DFT results

an extra Mg atom in amorphous Si2N2O, charge +2, Fermi level at mid-gap, mean over cells' lowest sites
functional: r²SCAN+rVV10 on r²SCAN geometries
remark: not checked against measurements; a learned potential made the glass; the guest binds to a flaw of the glass in some cells
solution energy relative to bulk Mg: -0.20 eV
dissolution energy with respect to a free Mg atom: -2.01 eV

an extra Ca atom in hydrogenated amorphous carbon (a-C:H) with 36% H, charge +1, Fermi level at mid-gap, mean over cells' lowest sites
functional: DD-PBE0 on r²SCAN geometries
remark: not checked against measurements; the glass is a bond-switching model; the glass settled further in some cells; charge or spin leaves the guest in some cells
dissolution energy with respect to a free Ca atom: -1.15 eV

dititanium nitride (P4$_{2}$/mnm, tetragonal), point defect Ta$_{Ti}$, rich conditions defined by equilibrium with the elemental solids or by vacancy formation energies falling to zero, other intermetallic or compound phases disregarded
functional: DFT-r2SCAN
remark: not checked against measurements
heat of solution of bulk tantalum at the Ti-rich limit: 0.70 eV
heat of solution of bulk tantalum at the N-rich limit: -1.50 eV

tungsten (Im$\bar{3}$m, cubic), I–vacancy complex, I adjacent to 14 W, relative to the vacancy-free host and I2 gas
functional: PBEsol on rescaled r²SCAN geometries
remark: not checked against measurements
E$_{sol}$ (no ZPE): 4.30 eV
energy of solution corrected for zero-point vibrations using r2SCAN frequencies: 4.32 eV